DFT results

Y2Sc2GaN5 (space group R3m), using the Y2Sc2InN5 cell parameters
functional: DFT (PBEsol)
directionally averaged hole effective mass (harmonic mean): 0.576 m0

MgO (space group Fm-3m)
functional: DFT (PBE)
directionally averaged hole effective mass (harmonic mean): 0.863 m0

KLiNb2O6 (space group R3m), +1.6% biaxial strain in the (0001) plane, other dimensions held
functional: DFT (PBE)
remark: doubtful
directionally averaged hole effective mass (harmonic mean): 2.418 m0

ZnGeN2 (space group R-3m), biaxially strained by +1.5% in the (10-10) plane, cell otherwise fixed
functional: DFT (PBEsol)
remark: doubtful
directionally averaged hole effective mass (harmonic mean): 0.639 m0

Hf2ZrS3Se3, free-standing 2D crystal, +2% uniaxial strain along the shortest lattice vector, other dimensions fixed
functional: DFT (PBEsol)
directionally averaged hole effective mass (harmonic mean): 0.199 m0
strain energy: 3.475 meV per atom
uniaxial membrane stress (negative in compression): 1.466 N/m

pyrochlore Lu2Mn2O7
functional: r2SCAN+rVV10
directionally averaged hole effective mass (harmonic mean): 1.639 m0
highest spin magnetic moment among all atomic sites: 2.559 μ_B

Cu2GaAlTe4 (space group I-4), uniaxial strain ε = +2.4% along [100]
functional: DFT (PBE)
directionally averaged hole effective mass (harmonic mean): 0.146 m0
strain energy: 2.195 meV per atom
longitudinal stress in uniaxial tension (+) or compression (−): 1.075 GPa

KHF2 (space group I4/mcm), uniaxial strain ε = -0.75% along [100]
functional: DFT (PBE)
remark: doubtful
directionally averaged hole effective mass (harmonic mean): 4.648 m0